When a (110) slab of K2PbPt [Cmcm] is calculated with r²SCAN+rVV10 (remark: perhaps lowered by a distortion), the surface energy γ is 0.24 J/m2.
We ran r²SCAN on Ba3NiCu2 [P63/mmc] and found that its mean atomic volume is 29.5 Å^3/atom.
We ran HSE on Li2OsO5 [C2] and found that its calculated smallest valence-to-conduction band separation at the same k-point is 3.08 eV.
When interstitial He in TiNb4Si3 [I4/mcm] is calculated with r²SCAN, the binding energy Eb of one inserted He atom is -3.30 eV, the volume change on inserting one He atom is 3.8 Å3 and the net cell magnetic moment change ΔM for one added He atom is 0.00 μB.
When a (10-10) slab of In3Rh2Ti3 [P-62m] is calculated with r²SCAN+rVV10, the surface energy γ is 1.75 J/m2.
When TlCl [Pm-3m] is calculated with r²SCAN+rVV10, the total magnetic moment per atom is 0.00 μB per atom.
When Si: silicon with 2 O and 2 P added, and 2 Si removed, in charge state +1, structure 6108bf is calculated with PBEsol, the energy referenced to the starting point is 0.03 eV.
When a (101) slab of BiN2Th2 [I4/mmm] is calculated with r²SCAN, the WF is 3.88 eV.
When lutetium oxysulfide [P-3m1] is calculated with HSE, the bulk modulus K at the HSE06 level is 133 GPa, the shear modulus calculated with the HSE06 hybrid functional is 75 GPa and the Young's modulus calculated with HSE06 is 189 GPa.
We ran r²SCAN on a (10-10) slab of Ac3AgMg3Ni2 [P-62m] (without spin polarization) and found that its WF is 2.53 eV.
We ran r²SCAN on CN2O4Pr2Si [P-1] (remark: 4f moments left out) and found that its total magnetic moment per atom is 0.00 μB per atom.
When F/3C-SiC(111) (Si face) is calculated with GGA-PBEsol, the energy change upon grafting is -1.11 eV per site.